{"compound": "rhombohedral MgY4AuZn2", "space_group": "R-3m, #166", "method": "r2SCAN", "near-Fermi-level density of states (DOS, window half-width ≈ 0.4 eV) [states/eV per atom]": 0.689}
{"compound": "monoclinic InAl7PAs7", "space_group": "Cm, #8", "system": "neutral arsenic vacancy (VAs) (site 4 of 5), supercell size: 32 atoms", "method": "PBEsol+D3(BJ)", "remark": "doubtful", "net spin magnetisation per cell [μB]": 0.058, "maximum local spin moment [μB]": 0.003}
{"compound": "tetragonal BaScAu", "space_group": "P4/nmm, #129", "system": "(100)-oriented surface, d_slab = 14.5 Å", "method": "HSE06", "remark": "doubtful: it includes the strain energy of another functional's geometry", "specific surface energy [J m⁻²]": 0.66}
{"compound": "monoclinic Ca2MnSnSe4", "space_group": "P2/m, #10", "system": "neutral interstitial oxygen atom (O_i), supercell size: 32 atoms", "method": "BEEF-vdW", "theoretical max. energy gap near E_F [eV]": 0.457, "theoretical E_LUMO − E_HOMO [eV]": 0.128}